Computed values

crystal	system	functional	remark	¹⁷O quadrupolar coupling constant C_Q [MHz]
amorphous InGaZnO4 (cooled at 3 K/ps)	O atom (bonded to 2 In and 2 Ga; 2.80 Å from the defect) at interstitial H (charge +1; as a hydroxyl; nearest metals Zn at 2.4 Å, In at 2.6 Å, In at 2.7 Å, In at 2.8 Å and In at 2.8 Å)	LAK on r²SCAN geometries	such values missed their lab check; a learned potential made the glass	-1.44